First-principles data

DFT-r2SCAN run on AlCd2AgO4 [No. 121], (101) facet, terminated by half a layer of Ag, with O beneath finished: mean in-plane tensile surface stress = -0.3 N/m
DFT-r2SCAN run on Sc2RuIn [P4/mmm], (001) surface, ending in In over Sc and, on the other side, ending in Sc over Ru finished: average surface energy = 1.15 J/m², average of the principal surface stresses (mean of both faces, tension positive) = 1.5 N/m
r²SCAN with HSE06 band edges run on CuLiCO3 [No. 14], Pm atom occupying a Cu lattice site, at the chemical potential limit most favorable to the defect (remark: further charges may be stable) finished: formation energy at the VBM for charge state +2 = 3.21 eV, formation energy at the VBM for charge state +1 = 4.45 eV, formation energy at the VBM for charge state 0 = 5.76 eV
r²SCAN+rVV10 run on Bi2OS2 [P4/nmm], (001) surface, ending in S over Bi finished: height of occupied surface states above the valence-band maximum (VBM) = 0.18 eV, mean in-plane tensile surface stress = 0.3 N/m
DFT-HSE06 run on rutile (TiO2), F–vacancy complex (F_{O}–V_{Ti}) (remark: sensitive to the host's soft mode; F_O–v_Ti(+2) can rearrange into a lower defect; the host may rearrange around F_O–v_Ti(+2); a lower state of F_O–v_Ti(+2) may be missing; F_O–v_Ti can rearrange into a lower defect; the host may rearrange around v_Ti(0)) finished: E_bind (positive = bound) for (F_{O}–V_{Ti})^{••} from F_{O}^{•} + V_{Ti}^{×} + h⁺ = 0.48 eV
r²SCAN+rVV10 run on Cd3HgTe4 [No. 121], (001) facet, terminated by half a layer of Cd, with 2 Te beneath finished: γ_surf = 0.4 J/m²
DFT-r2SCAN run on YOF [P21/c], (100) surface, ending in F over Y finished: γ_surf = 0.9 J/m²
DFT-HSE06 run on Al2BeSiN4 [No. 121], B atom occupying a Si lattice site finished: (2+/0) charge transition level above the VBM = 0.89 eV, (2+/0) charge transition level below the CBM = 3.80 eV, (0/-) charge transition level above the VBM = 1.56 eV, (0/-) charge transition level below the CBM = 3.13 eV
DFT-HSE06 run on orthorhombic Bi2S3, (100) facet, S-terminated, with Bi beneath, from the bulk band edges finished: ionization potential (IP) = 6.0 eV
DFT-HSE06 run on GdTixMn1−xO3 (x = 0.5) [No. 62], random-alloy phase finished: computed Eg = 1.1 eV
r²SCAN+rVV10 run on Hf3Te2 [I4/mmm] finished: computed band gap with SOC = 0.00 eV
DFT-HSE06 run on Au2Sr4BaO8 [No. 139], antisite Au on the Ba sublattice finished: (+/0) charge transition level above the VBM = 1.32 eV, (+/0) charge transition level below the CBM = 1.70 eV, (0/-) charge transition level above the VBM = 1.43 eV, (0/-) charge transition level below the CBM = 1.59 eV, (-/2-) charge transition level above the VBM = 2.95 eV, (-/2-) charge transition level below the CBM = 0.06 eV
DFT-HSE06 run on ZnHgSe2 [No. 33], (100) facet, ZnHgSe2-terminated, with ZnHgSe2 beneath, from the bulk band edges finished: ionization potential (IP) = 6.0 eV
r²SCAN+rVV10 run on PdSeO3 [No. 12] finished: energy cost of exfoliation per unit area (ΔE_exf) = 24.3 meV Å⁻², E_exfol/atom = 57 meV atom⁻¹, monolayer ionization potential = 4.86 eV, 1L electron affinity = 4.38 eV, monolayer thickness t (top to bottom atomic plane) = 4.42 Å
r²SCAN with HSE06 band edges run on BeHgS2 [No. 122], Be vacancy, at the chemical potential limit most favorable to the defect (remark: further charges may be stable) finished: formation energy at the VBM for charge state +4 = -0.03 eV, formation energy at the VBM for charge state +3 = 0.14 eV, formation energy at the VBM for charge state +2 = 0.22 eV, formation energy at the VBM for charge state +1 = 1.25 eV, formation energy at the VBM for charge state 0 = 1.79 eV, formation energy at the VBM for charge state -2 = 3.71 eV
DFT-HSE06 run on In2Ba4O7 [No. 63], (021) facet, terminated by half a layer of In, with Ba beneath, from the bulk band edges finished: ionization potential (IP) = 3.7 eV
DFT-HSE06 run on Sc2GeO5 [No. 15], (10-1) facet, O-terminated, with ScO beneath, from the bulk band edges finished: ionization potential (IP) = 8.7 eV
r²SCAN+rVV10 run on AlLaBa2Se5 [No. 36], (010) facet, Se-terminated, with Se beneath finished: γ_surf = 0.6 J/m²
r²SCAN with HSE06 band edges run on Ba2TiO4 [P21/c], O vacancy, site 4e at 0.33 0.24 0.81, in the growth that favours it most (remark: further charges may be stable) finished: defect formation energy E^f for a mid-gap Fermi level = -0.97 eV
r²SCAN+rVV10 run on BaCaMnTe3 [Cmcm], (001) surface, ending in half a plane of Ca over Te, from the bulk band edges finished: ionization potential (IP) = 4.5 eV
DD-RSH-CAM run on Ca5MgTe6 [C2/m], interstitial H finished: (+/-) charge transition level above the VBM = 1.31 eV, (+/-) charge transition level below the CBM = 1.47 eV
r²SCAN+rVV10 run on BaAu2SnS4 [C2221], (001) surface, ending in half a plane of Ba over S finished: mean in-plane tensile surface stress = 0.2 N/m
r²SCAN with HSE06 band edges run on Ba2CaWO6 [I4/m], N on O's site, site 4e at 0 0 0.27, in the growth that favours it most (remark: further charges may be stable) finished: defect formation energy E^f for a mid-gap Fermi level = 1.71 eV
r²SCAN with HSE06 band edges run on AgCaSb [No. 62], interstitial H atom finished: (0/-) charge transition level above the VBM = 0.01 eV, (0/-) charge transition level below the CBM = 0.41 eV